First-principles data

NaAsTe2 (R-3m) was studied in r²SCAN+rVV10 with independent particles and G0W0's gap (remark: on G0W0's gap), where its limiting solar efficiency of a film 500 nm thick equals 23.9 % and its absorption coefficient at 1064 nm equals 0.00 per μm.